Q: What does rVV10 give for fluorite-type MgF2 (space group Fm-3m)?
A: The Poisson's ratio (Voigt–Reuss–Hill average) is 0.351.
In the lab, MgF2 (P42/mnm) shows a Poisson's ratio of 0.269.

Q: What does PBEsol give for spinel lithium molybdate?
A: The Poisson's ratio (Voigt–Reuss–Hill average) is 0.274, the longitudinal sound speed in the polycrystalline material is 5.591 km s⁻¹, the transverse elastic wave velocity in the polycrystal is 3.120 km s⁻¹ and the Debye temperature (elastic) is 471.7 K.